- amorphous In-Ga-Zn oxide (In:Ga:Zn = 1:4:1), O atom (bonded to 2 Ga; to 3 Ga without the defect; 2.62 Å from the defect) at an O vacancy holding two H (charge +2; as one H on metal and a hydroxyl; the missing O was bonded to 2 Ga and 1 Zn; nearest metals Ga at 1.8 Å, Ga at 1.9 Å, Zn at 2.6 Å, Ga at 2.9 Å and Ga at 3.7 Å): DFT (r2SCAN) (remark: not checked against measurements; a learned potential made the glass; without the cell's charged background, about 0.2 eV higher per unit of positive charge; with the core hole its sign may differ) O 1s binding energy shift without final-state effects, relative to the O average in the defect-free film 0.11 eV, initial-state oxygen 1s core-electron binding energy minus that of the same atom without the defect -0.02 eV
- pristine MgO(100), ordered monolayer of the phosphonic acid C12H27O3P (R-PO(OH)2 → RPO3H* + H*, R = dodecyl, H* on a surface anion), 3.25 molecules/nm², 2 per cell: BEEF-vdW on rev-vdW-DF2 geometries (remark: this kind of calculation missed its lab check; such changes were mostly too negative) ΔΦ (vacuum level shift, no band bending) 1.14 eV
- ordered Ga0.5Al0.5Sb (space group P-4m2), rhodium dopant on an aluminum site (RhAl), ordered alloy: r2SCAN+rVV10 (remark: this charge state isn't settled) shortest Rh–Sb bond length, q = 0 2.54 Å, displacement of Rh from the lattice site in charge state 0 0.24 Å, shortest Rh–Sb bond length, q = -1 2.53 Å, displacement of Rh from the lattice site in charge state -1 0.16 Å, shortest Rh–Sb bond length, q = -2 2.54 Å, displacement of Rh from the lattice site in charge state -2 0.15 Å
- amorphous SiCN:H with a hydrogen content of 21 at.% (simulation cell Si46N32C26H28), reaction Si-N + HCl → Si-Cl + H-N of one molecule with one Si-N bond, at one 1.79 Å Si–N bond selected for a low-energy product, attacked Si coordinated by 1 H and 3 N, leaving N by 3 Si at 89° and 120° to that bond: PBE0-D3(BJ) on r2SCAN+rVV10 geometries (remark: not checked against measurements; the glass is a bond-switching model; this glass's gap and easiest reactions may be those of defects) relative energy ΔE of the reactant complex (free gas + empty glass = 0) -0.60 eV
- 4H-SiC, magnesium–gallium defect pair (MgSi–GaSi), lowest-energy configuration for each charge state: hybrid DFT (HSE06) (remark: the spin is unsure; the pair may not be bound; its two charges lie on unlike sites or axes; not checked against measurements) Fermi level above E_V at which the stable charge state changes between -1 and -2, for a hydrostatic volume change of -1.5% 1.190 eV, Fermi level above E_V at which the stable charge state changes between -1 and -2, for a hydrostatic volume change of +1.5% 1.166 eV, defect level E(-1/-2) − E_v, (001) biaxial strain of -2% 1.316 eV, defect level E(-1/-2) − E_v, (001) biaxial strain of +2% 0.962 eV, ε(-1/-2) − E_VBM for the lowest-energy orientation under [100] uniaxial stress at -1% strain 1.159 eV, ε(-1/-2) − E_VBM for the lowest-energy orientation under [100] uniaxial stress at +1% strain 1.120 eV
- h-BN-like ZnO with 25% Cd substitution on the cation sublattice, layers constrained to be planar, lattice-matched in plane to wurtzite (0001), biaxially strained by +3%, one SQS supercell (Zn36Cd12O48): HSE06 on r2SCAN+rVV10 geometries (remark: this method missed its lab check) calculated band-gap energy (counting any defect levels) 2.25 eV
- amorphous InGaZnO_x (In/Ga/Zn molar ratio 2/1/3), Ga atom (bonded to 4 O; 3.80 Å from the defect) at an O vacancy holding one H (charge -1; as H on metal; the missing O was bonded to 1 In and 2 Zn; nearest metals Zn at 1.2 Å, In at 1.8 Å, Zn at 2.0 Å, Zn at 3.2 Å and Zn at 3.3 Å): DFT (r2SCAN) (remark: not checked against measurements; a learned potential made the glass; it may ionize in a larger cell; metals trap two of the electrons, and in HSE06 such forms are almost never as stable as charge +1; without the cell's charged background, about 0.2 eV higher per unit of positive charge; with the core hole its sign may differ) Ga 1s binding energy shift without final-state effects, relative to the Ga average in the defect-free film 0.11 eV, initial-state gallium 1s core-electron binding energy minus that of the same atom without the defect 0.11 eV
- a Si vacancy near the interface of SiO2 on 4H-SiC(1-100), 0.2 Å into the 4H-SiC from interface 2, at a site bonded to 3 C + 1 O, Fermi level at the VBM of 4H-SiC, against Si: DFT (r2SCAN) (remark: one site in one model; a broken-symmetry spin state; not checked against measurements) formation energy (q = -1) 9.56 eV